DFT results

Task: estimate the r²SCAN+rVV10 result for an O vacancy near the interface of SiO2 on Si0.75Ge0.25(001) strained to Si (0.9 Å into the Si0.75Ge0.25 from interface 1, total charge 0, reaction: among the atoms of Si-Si + NH3, a step that breaks N-H and forms Si-H) (remark: one path at one site in one model; not checked against measurements).
Answer: energy of the initial state relative to the neutral site alone and NH3 in the gas -0.57 eV and energy of the final state relative to the neutral site alone and NH3 in the gas -0.95 eV